Computed values

InWO3 (space group Pmc21, #26)
functional: r²SCAN
E_f: -1.84 eV per atom

YZn2MoO6 (space group P1, #1)
functional: r²SCAN
E_f: -2.35 eV per atom

HfAl3Si (space group Pbcm, #57)
functional: r²SCAN
E_f: -0.30 eV per atom

scandium thiophosphate (ScPS4) (space group P21/c, #14), scheme: MBD-FI, parts: chains
functional: HSE06+MBD-FI (on r2SCAN+rVV10's structures)
HSE06+MBD-FI chain binding energy: 120 meV/Å

AgSbSe (space group P-1, #2)
functional: r2SCAN+rVV10
G-modulus: 11 GPa
Young's modulus of elasticity: 29 GPa

Cu4Co5Se8 (space group P4/mmm, #123)
functional: r²SCAN
bulk modulus K: 56 GPa

Cu2ZrRuO6 (space group Pmn21, #31)
functional: r²SCAN
magnetic moment: 0.00 μ_B/atom

Li2IrTeSe5 (space group Pmn21, #31)
functional: r²SCAN
mass per unit volume: 6.15 g/cc
energy relative to competing phases: 53 meV/atom
cohesive energy: 3.38 eV per atom
electronic DOS g(EF): 0.45 per eV per atom